First-principles data

Q: What does r²SCAN+U give for the (100) surface plane of orthorhombic Ti3Sn8TaO16 (space group C222, #21)?
A: The IP is 3.88 eV.

Task: estimate the r²SCAN+rVV10 result for the (110) surface of orthorhombic SiSe2 (space group Ibam).
Answer: IP 5.90 eV

Q: What does r2SCAN give for the (100) surface plane of monoclinic NaOsO3 (space group P21/m, #11)?
A: The IP is 2.08 eV.

Task: estimate the r2SCAN result for the (010) surface plane of orthorhombic BaSiN2 (space group Cmce, #64).
Answer: IP 1.66 eV

Task: estimate the r2SCAN result for the (112) surface plane of tetragonal LiMg4Zn2AlTe8 (space group I-4m2, #119).
Answer: IP 5.54 eV

Task: estimate the r2SCAN result for the (0001) surface plane of rhombohedral CsCrGeSeS3 (space group R-3, #148).
Answer: IP 4.41 eV

Task: estimate the r2SCAN result for the (110) surface plane of orthorhombic CuGa2PN4 (space group Pmn21, #31).
Answer: IP 4.92 eV

Task: estimate the r2SCAN result for the (100) surface plane of monoclinic Li6TlSn8Br24 (space group C2, #5).
Answer: IP 6.46 eV

Q: What does r2SCAN give for the (100) surface plane of monoclinic NaAu3Hf2O6 (space group C2/m, #12)?
A: The IP is 5.32 eV.

Task: estimate the r²SCAN+rVV10 result for the (0001) surface of Ba2PdI2 (space group P-3m1).
Answer: IP 6.04 eV

Task: estimate the r2SCAN result for the (01-12) surface of Tl2(CN2)3 (space group R-3c).
Answer: IP 6.47 eV

Task: estimate the r²SCAN+U+rVV10 result for the (001) surface plane of triclinic Cu3O2(O2) (space group P-1, #2).
Answer: IP 6.61 eV